| Compound | Space group | Method | net magnetic moment μ [μB/atom] |
|---|---|---|---|
| NpOsGa | Imma | PBE | 0.00 |
| LiTcO<sub>4</sub>·3H<sub>2</sub>O | P6<sub>3</sub>mc | r2SCAN+rVV10 | 0.00 |
| Ca<sub>2</sub>Rh<sub>3</sub>Si | P6<sub>3</sub>/mmc | r²SCAN | 0.00 |
| RbLuInF<sub>7</sub> | P6<sub>3</sub> | r²SCAN | 0.00 |
| Li<sub>4</sub>MoO<sub>5</sub> | P-1 | r²SCAN | 0.00 |
| HfTaCo<sub>4</sub> | F-43m | r²SCAN | 0.80 |
| WBe<sub>2</sub> | Fd-3m | r²SCAN | 0.00 |
| BaCdGa<sub>4</sub>O<sub>8</sub> | Imm2 | HSE06 | 0.00 |
| Sr<sub>2</sub>Mn<sub>2</sub>As<sub>2</sub>O | P2<sub>1</sub>/m | r²SCAN | 0.00 |
| lithium hexafluorophosphate (LiPF<sub>6</sub>) | R3 | r²SCAN | 0.00 |
| BaFeO(BO<sub>3</sub>) | P-6 | r²SCAN | 0.00 |
| Y<sub>4</sub>Ni<sub>2</sub>TlGe<sub>4</sub> | C2/m | r²SCAN | 0.00 |
| NaGaTi<sub>2</sub>O<sub>6</sub> | Pmm2 | r²SCAN | 0.00 |
| LiRuSi | P4/nmm | r²SCAN | 0.00 |
| Zr<sub>3</sub>Os<sub>4</sub>Si<sub>2</sub> | P-62m | PBE | 0.00 |
| europium oxychloride (EuOCl) | R-3m | r²SCAN | 2.00 |